Simulation summary

compound & space group & case & theory & remark & result \\
\hline
gamma-H$_{4}$NBr & P4/nmm & +0.75% uniaxial strain along [100] & r2SCAN+D3(BJ) & - & computed smallest valence-to-conduction band gap at the same k-point 4.933 eV \\
Sc$_{2}$Ir$_{3}$Ga & R$\bar{3}$m & - & DFT (PBEsol) & - & density of electronic states g(E) within roughly 0.2 eV on either side of the Fermi level 0.654 states/eV per atom; G$_{Hill}$ 80.07 GPa; aggregate Young's modulus Y (VRH) 212.0 GPa; elastic stiffness c11 345.5 GPa; elastic stiffness c12 126.1 GPa; elastic stiffness c13 134.6 GPa \\
VW$_{3}$ & P4/mmm & - & DFT (PBEsol) & - & isotropic aggregate V$_{P}$ 5.324 km s⁻¹; polycrystalline transverse sound velocity 2.826 km s⁻¹; elastic-constant Debye temperature T$_{D}$ 381.4 K \\
H$_{2}$As$_{2}$ZrO$_{6}$ & P$\bar{3}$m1 & on the lattice of H2P2ZrO6 & SevenNet-l3i5+D3(BJ) (machine-learned potential) & - & lowest optical-branch frequency at the BZ center (negative for an imaginary mode) -164.5 1/cm \\
SrLa$_{2}$ZrO$_{6}$ & R$\bar{3}$ & - & r2SCAN+rVV10 & - & cell volume per atom 15.8 A^3/atom \\
Co$_{4}$Ga$_{3}$Ge & P4/mmm & +0.5% uniaxial strain along [110] & PET-OMat-S (machine-learned potential) & without LO-TO splitting & ω$_{max}$(Γ) 233 1/cm \\
Ta$_{2}$V$_{4}$C$_{3}$N$_{3}$ & P3m1 & on the lattice of Ta2Nb4C3N3 & HSE06 hybrid DFT & - & computed band gap E$_{g}$ 0.00 eV \\
ordered In$_{0.8}$Al$_{0.2}$Sb & I$\bar{4}$m2 & - & revTPSS & - & computed smallest valence-to-conduction band gap at the same k-point 0.150 eV \\
Sr$_{3}$Al$_{2}$As$_{3}$P & C2 & +1.2% uniaxial strain along [100] & DFT (PBEsol) & - & lowest optical-branch frequency at the BZ center (negative for an imaginary mode) 56.44 1/cm \\
Ti$_{3}$NbC$_{2}$N$_{2}$ & P4mm & on the lattice of Ti3VC2N2 & r2SCAN meta-GGA & - & density of electronic states g(E) within roughly 0.2 eV on either side of the Fermi level 0.352 states/eV per atom \\
W & Pm-3n & -1.2% biaxial strain in the (110) plane & EAM (force field) & - & total energy per atom referenced to zero strain 3.967 meV atom⁻¹; average in-plane stress (tensile positive) -3.416 GPa \\
KNbSe$_{3}$ & R$\bar{3}$ & - & mTASK & doubtful & harmonic average of the effective mass of holes over crystal directions 0.662 m₀ \\
zinc-blende ZnS & F$\bar{4}$3m & -2% biaxial strain in the (111) plane & PET-MAD-S 1.6 (machine-learned potential) & - & total energy per atom referenced to zero strain 7.642 meV atom⁻¹; average in-plane stress (tensile positive) -3.236 GPa \\
Li3NbO4 & I4/mmm & at 4.5 GPa & GW (G0W0 from PBEsol) & - & computed band gap E$_{g}$ 2.81 eV \\
KSc$_{2}$NbO$_{6}$ & C2/m & - & DFT (PBEsol) & doubtful & harmonic average of the effective mass of holes over crystal directions 2.374 m₀ \\
RbNaMg$_{2}$Bi$_{2}$ & P4mm & - & r2SCAN meta-GGA & - & CBM effective mass 0.08 m₀ \\